With r2SCAN+rVV10, we obtain for C16H15ClN2OS (P-1, no. 2) a minimum hydrogen–nitrogen bond distance d_min of 1.02 angstrom, a minimum carbon–hydrogen bond distance d_min of 1.08 angstrom, a minimum carbon–oxygen bond distance d_min of 1.23 angstrom, a minimum carbon–nitrogen bond distance d_min of 1.33 angstrom, a closest C–C contact distance of 1.38 angstrom and a minimum carbon–sulfur bond distance d_min of 1.68 angstrom.

With DFT-r2SCAN, we obtain for Na2ZnSi (Cmcm) a DOS(E_F) of 0.056 per eV per atom.